According to r2SCAN, Mg2AuIn2 (I4/mmm) has a Drude plasma frequency of 8.45 eV, a √⟨v_F²⟩ of 13.0 ×10⁵ m/s, a ρ·λ of 9.36 ×10⁻¹⁶ Ω m², a lowest free-carrier plasma energy of 7.93 eV, a maximum plasma energy ħω_p of 8.70 eV and a ρλ product along the best axis of 8.82 ×10⁻¹⁶ Ω m². At the r²SCAN+rVV10 level, YTl3Se3 (#11) shows an EFG tensor eigenvalue Vzz for Y of 1.06 ×10²¹ V/m² and a ηQ(Y) of 0.26. According to r²SCAN shifted to the HSE06 gap, KAgBe2F6 (C2/c) has an index of refraction for a-polarized light (589 nm) of 1.44, a refractive index nb at 589 nm of 1.45 and a refractive index nc at 589 nm of 1.46. At the r²SCAN + SOC level, Fe6Y12Ge (#204) shows an Y orbital moment for magnetization along the a axis of -0.003 μ_B and a Fe orbital moment for magnetization along the a axis of 0.040 μ_B.